Simulation summary

According to PBE+U, NaMnGaF₆ (space group P3̄1c) has an energy of formation of -2.98 eV per atom.
At the bond-order (force field) level, ordered CdSe₀.₃₇₅Te₀.₆₂₅ (space group Pm) (ε_[010] = -1.2%, uniaxial) shows an energy relative to the unstrained cell of 0.643 meV/atom and a uniaxial stress, positive in tension of -0.520 GPa.